First-principles data

amorphous Ga-Zn oxide (Ga:Zn = 1:5), O atom (bonded to 2 Ga and 2 Zn; to 2 Ga and 1 Zn without the defect; 3.54 Å from the defect) at interstitial H (charge -1; as a hydroxyl; nearest metals Zn at 2.4 Å, Zn at 2.6 Å, Zn at 2.7 Å, Zn at 2.7 Å and Zn at 2.7 Å) by r²SCAN (remark: not checked against measurements; a learned potential made the glass; metals trap two of the electrons, and in HSE06 such forms are almost never as stable as charge +1; includes a lasting rearrangement of the glass; without the cell's charged background, about 0.2 eV higher per unit of positive charge; with the core hole its sign may differ) → initial-state contribution to the O 1s binding energy shift from the average over O atoms in the defect-free film 0.38 eV, defect-induced initial-state shift in the O 1s binding energy of the same atom -0.01 eV
Ag at the [1-100](11-23) STGB in hcp Ru (tilt axis [1-100], boundary plane (11-23)), Γ = 1/0.83 atoms/nm² by r²SCAN (remark: not checked against measurements; the host has moments that may be an artifact) → solute segregation energy at the fracture surface, lowest-energy site of both surfaces, relative to a substitutional site in bulk Ru (negative means attraction to the surface) -2.60 eV
dissociation step *C2H5 → *CH3 + *CH2 on the (100) facet of Rh by harmonic transition-state theory on RPBE//rev-vdW-DF2 → log10 of the forward rate constant in s⁻¹ at 200 °C 2.1, log10 of the forward rate constant in s⁻¹ at 300 °C 4.0, log10 of the forward rate constant in s⁻¹ at 400 °C 5.4, common logarithm of the rate constant of the back reaction in s⁻¹ per site, at 300 °C and unit coverages 4.6
silicon-rich a-SiN:H ([H] = 13 at.%, cell composition Si52N56H16), reaction Si-H + H2 → Si-H + H2 of one molecule with one Si-H bond, a single 1.48 Å bond taken as typical, Si under attack has 1 Si–H and 3 Si–N bonds, leaving H is bonded to 1 Si by r²SCAN+rVV10 (remark: this method missed its lab check on reaction energies; the glass is a bond-switching model; an exchange, so it measures only a rearrangement of the glass) → energy change on reaction (starting from the free gas and the empty glass, by-product lost to the gas phase, negative if energetically favoured) 0.00 eV
VSi2 (P6222), free-standing 1.17 nm diameter [2-1-10] nanowire, 39 atoms per repeat, as V13Si26 by PBEsol on rescaled r²SCAN geometries (remark: this method missed its lab check on elements' work functions; partly reconstructed from the ideal cut) → workfunction ϕ 4.33 eV
W on Mo's site in a stack of monoclinic HfO2(010) between Mo(110) electrodes with 5.6 more O per nm², at interface 1 in the electrode's terminating plane, bound to 9 Mo + 2 O, defect density 9.4×10¹³ per cm² by r²SCAN (remark: one site in one model) → closest-neighbor bond length of the W atom, to O 2.140 Å, net atomic charge of W from Bader analysis 0.44 e
Ir(CH2CHCH2)3(a) → Ir(CH2CHCH2)2(a) + CH2CHCH2(a) on oxygen-precovered iridium (111) at 7.4 O nm⁻², simulation cell of 1.61 nm² in the surface plane by harmonic transition-state theory on optB88-vdW//rev-vdW-DF2 (remark: the same calculation in rev-vdW-DF2 missed its lab check on clean surfaces' barriers; may be too fast, as any rise to the separated fragments isn't counted) → log10 of the forward rate constant in s⁻¹ at 200 °C 8.8, log10 of the forward rate constant in s⁻¹ at 300 °C 9.4, log10 of the forward rate constant in s⁻¹ at 400 °C 9.8
WO3 (P2_1/c), substitutional Pt on the W site by r²SCAN with HSE06 band edges → zero-phonon energy for hole capture at a centre of charge -2 1.58 eV, relaxation energy E_rel (hole capture, initial charge -2) 0.69 eV, crossing-point barrier for nonradiative multiphonon hole capture by the center in charge state -2 0.28 eV
Si on Hf's site near the interface of HfO2/SiO2 on Si(001), interface 3, second contact of SiO2 with HfO2, 0.2 Å into a-SiO2, site coordinated by 6 O by r²SCAN (remark: one site in one model; shallow levels aren't counted) → equilibrium charge state for any Fermi level position in the Si gap 0.00 e
polar orthorhombic (Pca21) HfO2 with Ca on 3.12% of the cation sites and Ta on 6.25% of the cation sites, stress-free, one quasi-random Hf29Ta2CaO64 cell by r²SCAN+rVV10 → ECN of O 3.4, average first-shell bond length of O 2.125 Å
gas-phase Ru(p-cymene)(TMM) + CH3 ⟶ Ru(cyclo[C(CH(CH2)(CH3))CHCHC(CH3)CHCH])(TMM) + CH4, cymene: p-cymene, tmm: trimethylenemethane by PW6B95-D3(BJ)//ωB97X-D3(BJ) (remark: the same calculation in ωB97M-V missed its lab check on activation energies) → 298 K activation enthalpy for the doublet channel measured from the separated-reactant asymptote 43.3 kJ mol⁻¹
tungsten vacancy in amorphous W64B20N16, sample mean, one value per site by r²SCAN (remark: not checked against measurements; a learned potential made the glass; sites were chosen for an easy hop of the host's atom) → migration barrier for a neighbouring W atom jumping into the vacancy 0.88 eV